V2PdCu in P4/mmm, Zn substituting for Cu, 1 in 8
functional: PBEsol
ΔE_sub: -0.2 eV

barium strontium bismuth oxide BaSrBi4O8 in Cm
functional: r²SCAN+D3(BJ)
electron band mass: 0.46 m_e